First-principles data

We ran DD-PBE0 on holes self-trapped as a peroxide in the +2 charge state in amorphous indium gallium oxide (In:Ga atomic ratio 2:1) (on atoms at most a few Å from an O site at the VB maximum, starting bond distances to Ga/In/In = 1.81/2.08/2.14 Å) (remark: a learned potential made the glass; not checked against measurements, and a related check on crystals missed; a single hole may be bound too weakly; one site in one model) and found that its effective correlation energy U is -1.16 eV.

When interstitial-type H defect near the boundary of non-crystalline Al₂O₃ on non-crystalline In₃GaZn₂O₈ (distance to interface 1 = 5.8 Å, in a-Al₂O₃, CN(O) = 1 at q = +1, CN(Al) = 2 at q = -1) is calculated with TASK (remark: one site in one model; its depth differs with its charge; the same calculation in HSE06 missed its lab check), the effective correlation energy U (charge 0) is -3.30 eV.

We ran DFT-HSE06 on an N vacancy near the interface of SiO2 on the polar faces of GaN (1.3 Å into the GaN from interface 1, the Ga face, (0001), of GaN against SiO2, at a site bonded to 4 Ga) (remark: one site in one model; the defect moves or rebonds away from this site; includes a wider rearrangement of the stack; not converged with the cell's size; this method missed its lab check) and found that its effective correlation energy U (charge +2) is -0.51 eV and its effective correlation energy U (charge +1) is 1.25 eV.

We ran DFT-r2SCAN on O_i defect in amorphous In-Zn oxide, cation ratio In:Zn = 1:2 (site relaxing to a peroxide at q = 0, d(O–In) = 2.23, 2.32 Å on the first O and 2.19, 2.29, 2.41 Å on the second) (remark: a learned potential made the glass; not checked against measurements, and a related check on crystals missed; a single hole may be bound too weakly; one site in one model) and found that its effective correlation energy U is -0.26 eV.

When H_i near the SiO₂/Si-strained Si₀.₇₅Ge₀.₂₅(110) interface (depth 8.5 Å in Si₀.₇₅Ge₀.₂₅ (interface 2), 2-fold Si coordination for q = +1, 1-fold for q = -1) is calculated with DFT-r2SCAN (remark: one site in one model; the same calculation in HSE06 missed its lab check), the effective correlation energy U (charge 0) is -0.39 eV.

We ran DFT-r2SCAN on a Si vacancy near the interface of coherently strained Si₀.₇₅Ge₀.₂₅ on a Si(001) substrate (depth in Si₀.₇₅Ge₀.₂₅ = 7.6 Å relative to interface 1, first-shell neighbours 1×Ge, 3×Si) (remark: one site in one model; the same calculation in HSE06 missed its lab check) and found that its effective correlation energy U (charge +1) is 0.04 eV, its effective correlation energy U (charge 0) is 0.55 eV and its effective correlation energy U (charge -1) is 0.20 eV.

When O vacancy near the amorphous Al₂O₃/amorphous InGaZnO₄ interface (layer: amorphous Al₂O₃, distance from interface 2: 5.1 Å, bonded atoms: 3 Al) is calculated with DFT-r2SCAN (remark: one site in one model; includes a wider rearrangement of the stack; not converged with the cell's size; a lower structure may be missing; the same calculation in HSE06 missed its lab check), the effective correlation energy U (charge +1) is -1.75 eV.

We ran DFT-HSE06 on an N dangling bond (backed by two Si) near the interface of SiO2 on Si3N4 (model 2) (d_int = 5.1 Å (in a-Si₃N₄, from interface #1)) (remark: one site in one model; this method missed its lab check) and found that its effective correlation energy U (charge 0) is 0.80 eV.